Calculated properties

We ran DFT-r2SCAN on Zn2Al2S2Se3 [P-3m1] (remark: doubtful: it includes the strain energy of another functional's geometry) and found that its formation enthalpy is -0.91 eV per atom. We ran WC on K₂TeBr₄I₂ [No. 87] (remark: doubtful: it includes the strain energy of another functional's geometry) and found that its formation enthalpy is -1.07 eV per atom. We ran SCAN on CaPS₃ [No. 148] (remark: doubtful: it includes the strain energy of another functional's geometry) and found that its formation enthalpy is -1.21 eV per atom. When lead tantalum fluoride (PbTaF₆) [No. 148] is calculated with DFT-HSE06, the formation enthalpy is -2.85 eV per atom. We ran DFT-r2SCAN on calcium zinc silicide (CaZnSi) [No. 129] and found that its formation enthalpy is -0.46 eV per atom. When magnesium beryllium tin arsenide (MgBeSn₂As₄) [No. 82] is calculated with DFT (LDA) (remark: doubtful: it includes the strain energy of another functional's geometry), the formation enthalpy is -0.20 eV per atom. When the La-Mn-Fe-Sn compound LaMnFeSn₂ [No. 119] is calculated with LAK (remark: not the ground state; doubtful: it includes the strain energy of another functional's geometry), the formation enthalpy is -0.23 eV per atom. We ran DFT-PBEsol on Pt3Pd6Tl2Cd [C2/m] and found that its formation enthalpy is -0.17 eV per atom. We ran rev-vdW-DF2 on NaIn₂SbTe₂ [No. 119] and found that its formation enthalpy is -0.41 eV per atom. We ran DFT-PBEsol on magnesium zinc telluride (Mg₂ZnTe₃) [No. 164] and found that its formation enthalpy is -0.57 eV per atom. We ran RPA@r2SCAN on Pd₂GeO₆ [No. 12] and found that its formation enthalpy is -0.81 eV per atom. When Heusler TiCu₂Al is calculated with PBEsol+SOC, the formation enthalpy is -0.32 eV per atom. When WRuPtPd [Pmmm] is calculated with DFT-r2SCAN, the formation enthalpy is -0.03 eV per atom. We ran vdW-DF on Cu₂MnSnSSe₃ [No. 8] (remark: doubtful: it includes the strain energy of another functional's geometry) and found that its formation enthalpy is -0.34 eV per atom. We ran DFT-HSE06 on the Hf-Pt-Ni-Ga compound HfPtNiGa [No. 216] and found that its formation enthalpy is -0.81 eV per atom. We ran revTPSS on the Sc-Cu-Al compound ScCuAl₂ [No. 123] and found that its formation enthalpy is -0.35 eV per atom. When Ca₃SrTaNbO₉ [No. 156] is calculated with WC (remark: doubtful: it includes the strain energy of another functional's geometry), the formation enthalpy is -2.89 eV per atom. We ran DFT-r2SCAN on MgGeSe₂ [No. 186] (remark: doubtful: it includes the strain energy of another functional's geometry) and found that its formation enthalpy is -0.69 eV per atom. When strontium zinc aluminum silicide (SrZn₂AlSi) [No. 44] is calculated with DFT (LDA), the formation enthalpy is -0.40 eV per atom. We ran DFT-PBEsol on silver yttrium sulfide (AgYS₂) [No. 141] and found that its formation enthalpy is -1.34 eV per atom. We ran DFT-PBEsol on zinc aluminum bismuth oxide (Zn₂AlBiO₆) [No. 146] and found that its formation enthalpy is -1.63 eV per atom. We ran PET-MAD-S 1.6 (machine-learned potential) on cesium rubidium calcium iodide (CsRbCaI₄) [No. 107] and found that its formation enthalpy is -1.94 eV per atom. We ran DFT-PBEsol on CuSiAsS [R3m] and found that its formation enthalpy is -0.30 eV per atom. We ran PET-OMat-S (machine-learned potential) on the La-Au-Ga compound LaAu₂Ga₂ [No. 139] and found that its formation enthalpy is -0.68 eV per atom. When B5N4As [Imm2] is calculated with DFT-HSE06, the formation enthalpy is -0.55 eV per atom. We ran TPSS on CsSbO2 [C2/c] (remark: doubtful: it includes the strain energy of another functional's geometry) and found that its formation enthalpy is -1.57 eV per atom. When ordered GaAs₀.₇₅Sb₀.₂₅ [No. 38] is calculated with DFT-r2SCAN, the formation enthalpy is -0.36 eV per atom. When ordered YSe₀.₇₅S₀.₂₅ [No. 221] is calculated with DFT-PBEsol, the formation enthalpy is -1.92 eV per atom. When the Sc-Ru-Ir compound Sc₂Ru₃Ir [No. 166] is calculated with mBEEF (remark: doubtful: it includes the strain energy of another functional's geometry), the formation enthalpy is -0.53 eV per atom. We ran WC on lithium yttrium antimonide (Li₃YSb₂) [No. 164] and found that its formation enthalpy is -0.86 eV per atom. We ran PET-OMat-S (machine-learned potential) on Cu₂CdGeSeS₃ [No. 1] and found that its formation enthalpy is -0.38 eV per atom. We ran PET-MAD-S 1.6 (machine-learned potential) on ordered Sn₂Te₂Se₀.₅S₀.₅ [No. 10] (remark: doubtful: it includes the strain energy of another functional's geometry) and found that its formation enthalpy is -0.27 eV per atom.